Calculated properties

Task: estimate the HSE06 on r²SCAN geometries result for In-doped 4H-SiC (P6₃mc, 1.3×10²¹ cm⁻³, 2.78% of C sites substituted) (periodically repeated neutral dopants, h site coordinated by 4 Si, r2SCAN lattice constants of the pristine host, site symmetry 3m, no SOC) (remark: not checked against measurements; another form is close in energy, and other methods may prefer it).
Answer: calculated mean energy of the minority-spin In p level in the gap (above the valence band edge) 1.43 eV, calculated bottom of the minority-spin In p level in the gap (above the valence band edge) 1.29 eV, calculated top of the minority-spin In p level in the gap (above the valence band edge) 1.50 eV, filling of the minority-spin In p level in the gap 100 % and share on In of the minority-spin In p level in the gap 33 %

Task: estimate the r2SCAN result for 3C-SiC (F-43m) with In on 3.12% of the C sites (1.5×10²¹ cm⁻³) (periodic array of neutral dopants, at the undoped r2SCAN lattice, no spin-orbit coupling) (remark: not checked against measurements).
Answer: calculated mean energy of the minority-spin In p level in the gap (above the valence band edge) 1.78 eV, calculated bottom of the minority-spin In p level in the gap (above the valence band edge) 1.41 eV, calculated top of the minority-spin In p level in the gap (above the valence band edge) 2.08 eV, filling of the minority-spin In p level in the gap 66 % and share on In of the minority-spin In p level in the gap 31 %

Task: estimate the LAK on r²SCAN geometries result for In-doped 3C-SiC (F-43m, 4.5×10²⁰ cm⁻³, 0.926% of C sites substituted) (periodic dopants in charge state q = 0, undoped lattice parameters from r2SCAN, w/o SOC) (remark: not checked against measurements).
Answer: calculated mean energy of the minority-spin In p level in the gap (above the valence band edge) 1.65 eV, calculated bottom of the minority-spin In p level in the gap (above the valence band edge) 1.59 eV, calculated top of the minority-spin In p level in the gap (above the valence band edge) 1.69 eV, filling of the minority-spin In p level in the gap 67 % and share on In of the minority-spin In p level in the gap 31 %